Simulation summary

DFT (r2SCAN) gives the (11-20) rhombohedral AgAu2Ca4Pd surface in R-3m (5.0 Å film) a surface energy of 0.6 J/m². DFT-PBEsol gives a (11-20) film of TaNi2P2 (about 15 Å thick (on the ordered crystal's own axes), with Co for the outermost Ni) a mean distance to the nearest neighbour of 2.221 Å, a height between the outermost atoms of 13.01 Å and a distance from a replaced site to the nearest atom of the rest of the film of 2.109 Å.